Simulation summary

wurtzite GaN [P63mc], vacancy of Ga, charge 0, spin 3/2, about C3v symmetry, nucleus: Ga with 4 N at 1.94 to 1.95 Å, 4.41 Å from the atom with the most spin, mean of 6 alike; r2SCAN on HSE06 geometries; ⁶⁹Ga quadrupole coupling constant 2.29 MHz; local spin population from Voronoi analysis 0.001 electrons
monoclinic Ga<sub>2</sub>O<sub>3</sub>, F-vacancy pair (F<sub>O</sub>–V<sub>Ga</sub>), charge -1, spin 1/2, on the Ga site with 4 O at a mean 1.84 Å and the O site with 3 Ga at a mean 1.91 Å, about Cs symmetry, nucleus: Ga with 6 O at 1.96 to 2.04 Å, part of the defect, 3.71 Å from the atom with the most spin; DD-PBE0 on HSE06 geometries; ⁶⁹Ga quadrupole coupling constant 21.0 MHz; local spin population from Voronoi analysis 0.000 electrons
InGaZnO<sub>4</sub> [P2/m], Ga-site Ag (Ag<sub>Ga</sub>), Ga and Zn ordered in rows, charge +1, spin 1/2, about Cs symmetry, nucleus: Ga with 5 O at 1.89 to 2.14 Å, 2.14 Å from the atom with the most spin; PBEsol on HSE06 geometries; ⁶⁹Ga quadrupole coupling constant 16.3 MHz; local spin population from Voronoi analysis -0.004 electrons